{"formula": "safflorite (As2Co)", "sg": "Pnnm, no. 58", "case": "r2SCAN-relaxed structure, c < a < b", "xc": "DFT-HSE06", "mean Fermi velocity vF [×10⁵ m/s]": 7.54}
{"formula": "Mo6Se8Sn Chevrel phase", "case": "r2SCAN-optimized geometry", "xc": "DFT-r2SCAN", "mean Fermi velocity vF [×10⁵ m/s]": 1.96}
{"formula": "cubic perovskite CaH3Ni", "case": "r2SCAN-optimized geometry", "xc": "DFT-PBEsol", "mean Fermi velocity vF [×10⁵ m/s]": 7.27}
{"formula": "fluorite-type NbH2", "sg": "Fm-3m", "case": "r2SCAN structure", "xc": "DFT-PBEsol", "mean Fermi velocity vF [×10⁵ m/s]": 5.85}
{"formula": "orthorhombic B2Ru", "case": "r²SCAN meta-GGA geometry, axes labelled b, c, a from longest to shortest", "xc": "DFT-PBEsol", "mean Fermi velocity vF [×10⁵ m/s]": 5.03}
{"formula": "Al3Ir", "sg": "P63/mmc, no. 194", "case": "r2SCAN-optimized geometry", "xc": "r2SCAN+SOC", "mean Fermi velocity vF [×10⁵ m/s]": 6.16}
{"formula": "ZrCd", "sg": "P4/nmm", "case": "r2SCAN structure", "xc": "DFT-PBEsol", "mean Fermi velocity vF [×10⁵ m/s]": 5.41}
{"formula": "Hf5Si3", "sg": "P63/mcm, no. 193", "case": "r2SCAN-optimized geometry", "xc": "DFT-PBEsol", "mean Fermi velocity vF [×10⁵ m/s]": 4.15}
{"formula": "antiperovskite AlNTi3", "case": "r2SCAN-optimized geometry", "xc": "LAK", "remark": "the lattice has imaginary phonons at 295 K in one or more functionals", "mean Fermi velocity vF [×10⁵ m/s]": 2.09}
{"formula": "A15 Nb3Te", "case": "r2SCAN-optimized geometry", "xc": "DFT-r2SCAN", "mean Fermi velocity vF [×10⁵ m/s]": 5.51}
{"formula": "Ba2Bi4Cd3", "sg": "Cmce, no. 64", "case": "r²SCAN meta-GGA geometry, axes labelled b, c, a from longest to shortest", "xc": "r2SCAN+SOC", "remark": "without dispersion, so weakly bound layers or chains may lie too far apart", "mean Fermi velocity vF [×10⁵ m/s]": 5.47}
{"formula": "ordered Zr0.5Ti0.5Te2", "sg": "P2/m, no. 10", "case": "crystal structure from r²SCAN, cell edges b, c, a in order of increasing length", "xc": "DFT-r2SCAN", "remark": "without dispersion, so weakly bound layers or chains may lie too far apart", "mean Fermi velocity vF [×10⁵ m/s]": 4.31}
{"formula": "Ni3S2", "sg": "R32", "case": "r2SCAN structure", "xc": "DFT-r2SCAN", "mean Fermi velocity vF [×10⁵ m/s]": 3.77}
{"formula": "LuSn2", "sg": "Cmcm, no. 63", "case": "r2SCAN-relaxed structure, c < a < b", "xc": "DFT-r2SCAN", "mean Fermi velocity vF [×10⁵ m/s]": 9.04}
{"formula": "AgLaMg", "sg": "P-62m, no. 189", "case": "r2SCAN-optimized geometry", "xc": "LAK", "mean Fermi velocity vF [×10⁵ m/s]": 3.37}
{"formula": "CuSe", "sg": "Cmcm", "case": "r2SCAN structure, axes a < b < c", "xc": "r2SCAN+SOC", "mean Fermi velocity vF [×10⁵ m/s]": 5.14}